Compound & Symmetry & Case & Theory & Remark & Result \\
\hline
GaAlO3 & No. 161 & - & r2SCAN+D4 & doubtful: it includes the strain energy of another functional's geometry & relative energy E_rel (reference: R3 structure) -4.89 meV atom⁻¹ \\
LaTaO4 & No. 115 & fixed YTaO4 cell & HSE06@PBE & - & computed band gap Eg 3.57 eV \\